Simulation summary

C2MoSi (P-4m2, no. 115) was studied in DFT-LDA (remark: doubtful: it includes the strain energy of another functional's geometry), where its formation energy equals 0.4 eV/atom.
Within r2SCAN meta-GGA, the InNb2Ru3 (110) surface (P4/mmm, no. 123) (6.7 Å thick film) is found to have an electron work function of 4.6 eV.
the Sc2Zn (100) surface (I4/mmm, no. 139) (4.9 Å thick film) was studied in r2SCAN meta-GGA, where its mean density of states in a window of roughly ±0.2 eV centred on EF equals 1.297 states/eV per atom.
Within r2SCAN meta-GGA, the (101) surface of La4PdZn (P4/mcc) (9.3 Å film) is found to have a calculated bandgap energy of 0.0 eV.
the Ir2Ni (001) surface (I4/mmm, no. 139) (21.6 Å thick film) was studied in DFT-LDA (remark: doubtful: it includes the strain energy of another functional's geometry), where its specific surface energy equals 3.7 J/m2.
Cadmium on the tantalum site (CdTa) in Pd2Ta (Immm, no. 71) (1 of 9 replaced) was studied in r2SCAN+SOC, where its mean density of states in a window of roughly ±0.4 eV centred on EF equals 0.549 states/eV per atom.
Mg substituting for Ti in half-Heusler TiPtGe (F-43m) (1 in 8) was studied in DFT-LDA (remark: doubtful: it includes the strain energy of another functional's geometry), where its substitutional energy equals 1.6 eV.
A 2D form of ordered In0.5Al0.25Ga0.25S0.75Se0.25 was studied in DFT (PBEsol), where its E_mix (reference: In2Ga2S3Se and In2Al2S3Se sheets of the same type) equals 0.890 meV atom⁻¹.
Li substituting for Si in Co2FeSi (Fm-3m) (1 in 8) was studied in HSE06 hybrid DFT, where its mean density of states in a window of roughly ±0.4 eV centred on EF equals 0.142 states/eV per atom, its spin polarisation in the vicinity of the Fermi level equals 68.99 %, its M_tot per cell equals 45 μ_B and its maximum local spin moment equals 3.247 μ_B.
Arsenic on the indium site (AsIn) in alpha′-Ag3In (Pm-3m, no. 221) (1 of 8 replaced) was studied in SG4, where its substitutional energy equals 0.6 eV.
Within r2SCAN meta-GGA, the Co8Fe (100) surface (I4/mmm, no. 139) (11.1 Å thick film) is found to have a mean density of states in a window of roughly ±0.2 eV centred on EF of 0.868 states/eV per atom, a spin polarisation in the vicinity of the Fermi level of -72.05 % and a maximum local spin moment of 2.818 μ_B.
Within r2SCAN+D3(BJ)-ATM, a neutral S vacancy (site 2 of 5) in Hf2Zr2S5Se3 (P3m1) (36-atom cell) (remark: doubtful: the moment doesn't fit the electron count, so bands are partly filled on this k-mesh) is found to have a M_tot per cell of 1.74 μ_B and a maximum local spin moment of 0.256 μ_B.
Within PET-OMat-S (machine-learned potential), the Al4CoNi2Pt (110) surface (P4mm, no. 99) (10.2 Å thick film) is found to have a specific surface energy of 1.5 J/m2.
A neutral vacancy on the sulfur sublattice (VS) (site 1 of 4) in S2SeZn3 (Pm, no. 6) (24-site supercell, all Δμ = 0 relative to the elemental phases) was studied in PET-OMat-S (machine-learned potential), where its defect formation enthalpy ΔHf equals 3.6 eV.
Within MACE-MPA-0 (machine-learned potential), AuCo2Zr2 (P4/mbm, no. 127) is found to have a formation energy of -0.4 eV/atom.
Tantalum on the hafnium site (TaHf) in Hf2NbSi8Ti (C222, no. 21) (1 of 8 replaced) was studied in r2SCAN+SOC (remark: doubtful: it includes the strain energy of another functional's geometry), where its substitutional energy equals 0.1 eV.
HgPbSr (P63mc, no. 186) was studied in HSE06 hybrid DFT (remark: doubtful: it includes the strain energy of another functional's geometry), where its formation energy equals -0.5 eV/atom.
Within WC, SnY4Zn3 (R-3m, no. 166) is found to have a mean density of states in a window of roughly ±0.2 eV centred on EF of 0.747 states/eV per atom.
Within PET-MAD-S 1.6 (machine-learned potential), Al3AuPt2Zr3 (P-62m, no. 189) (remark: doubtful: it relaxed to a cell whose proportions differ from the given one's by over 8%) is found to have a compression modulus of 149 GPa.
the ordered Mg0.75Zn0.25O (100) surface (Imm2, no. 44) (8.7 Å thick film) was studied in mBEEF, where its CBM depth below vacuum equals 2.6 eV.
Within OFR2, Bi substituting for Sb in RbKNaSb (F-43m) (1 in 8) (remark: doubtful: it includes the strain energy of another functional's geometry) is found to have a substitutional energy of 0.2 eV.
Within r2SCAN meta-GGA, the AlCo2Zr2 (100) surface (P4/mbm, no. 127) (13.7 Å thick film) is found to have a specific surface energy of 2.1 J/m2.
Within PBEsol+D3, ordered In0.4Ga0.2Al0.4Sb (I-4m2, no. 119) is found to have an effective mass of electrons of 0.03 m_0.
Within r2SCAN meta-GGA, the BaFe2Si2 (101) surface (I4/mmm, no. 139) (15.2 Å thick film) is found to have a mean density of states in a window of roughly ±0.2 eV centred on EF of 0.607 states/eV per atom, a spin polarisation in the vicinity of the Fermi level of -5.02 % and a maximum local spin moment of 2.515 μ_B.
Within CHGNet 0.3.0 (machine-learned potential), the LuO3V (100) surface (Pnma, no. 62) (11.1 Å thick film) is found to have a specific surface energy of 0.9 J/m2.
the FeNi6Pt2 (100) surface (C2/m, no. 12) (7.7 Å thick film) was studied in r2SCAN+rVV10, where its net magnetization equals 1.0 μ_B/atom.
Within HSEsol, the (010) surface of Co2PtNi3 (Amm2) (5.1 Å film) is found to have a calculated bandgap energy of 0.0 eV.
ordered Cd0.2Zn0.8S0.4Te0.6 (Cm, no. 8) was studied in DFT (PBEsol), where its ΘD (elastic) equals 241.2 K.
Within DD-r2SCANH, Hf2SSe5Sn (P3m1, no. 156) is found to have a calculated max. energy gap near EF of 1.297 eV and a calculated gap between the highest occupied and lowest unoccupied levels of 1.297 eV.
A neutral Ti-on-Ir antisite in MgTiIrRh (F-43m) (32-atom cell) was studied in r2SCAN meta-GGA, where its mean density of states in a window of roughly ±0.4 eV centred on EF equals 0.421 states/eV per atom.
Cu2SnGeO6 (Pmm2) was studied in rev-vdW-DF2, where its cell volume per atom equals 12 Å3/atom.
A neutral titanium-on-zinc antisite (TiZn) (site 5 of 5) in Ag3TiZn12 (P4/mmm, no. 123) (32-site supercell, all Δμ = 0 relative to the elemental phases) was studied in MACE-MPA-0 (machine-learned potential), where its defect formation enthalpy ΔHf equals 0.0 eV.